DFT results

compound  symmetry  system  functional  result
argyrodite Ag$_7$PSe$_6$  -  -  r2SCAN meta-GGA  net moment 0.0 μB/atom
PtSbSe  P213  -  r2SCAN meta-GGA  energy of formation -0.5 eV/atom
Sr2MgN2  P21/m  -  r2SCAN+rVV10  density 3.96 g/cm³; energy above competing phases 41 meV/atom; cohesive energy 3.85 eV/atom
KAlTa$_4$Te$_4$  P4/m  -  r2SCAN+rVV10  bulk modulus 17 GPa
cobalt oxyhydroxide  Pnma  -  r2SCAN+U  calculated band gap 2.2 eV
Mg2HgTe3  Cmc21  (110) surface  r2SCAN+rVV10  surface energy 0.3 J/m2
K$_3$Th$_4$Ir$_{10}$Si$_{10}$  I4/mmm  -  r2SCAN+rVV10  net moment 0.0 μB/atom
TaW  Fd-3m  -  r2SCAN meta-GGA  density 18.07 g/cm³; energy above competing phases 39 meV/atom; cohesive energy 8.03 eV/atom; states at Fermi level 0.73 per eV per atom
Li$_2$TlMgSbSe$_4$  R3m  -  r2SCAN+rVV10  net moment 0.0 μB/atom
L21 ScPd$_2$In  -  -  r2SCAN meta-GGA  shear modulus 44 GPa; Young's modulus 119 GPa
Sb2Si2O7  P-1  -  HSE06 hybrid DFT  calculated band gap 5.0 eV
Ba8ZnB6N12  Fd-3m  -  HSE06 hybrid DFT  net moment 0.0 μB/atom
defect chalcopyrite zinc aluminum telluride (100) surface  -  -  r2SCAN+rVV10  surface energy 0.6 J/m2
La2EuO2  I4/mmm  -  r2SCAN meta-GGA  energy of formation -2.4 eV/atom
TiMo$_3$C$_4$ (01-15) surface  R3m  -  r2SCAN meta-GGA  surface energy 3.1 J/m2
Al$_2$VO$_4$  Imma  -  r2SCAN+U  largest atomic moment 2.13 μB; magnetisation 0.00 T; lead of parallel spins over the best other order -229 meV per magnetic atom